Computed values

With r2SCAN, we obtain for CoOs3Si4 (space group Im-3m, no. 229) (remark: the magnetic order is undecided) a magnetization M of 0.1 μB per atom.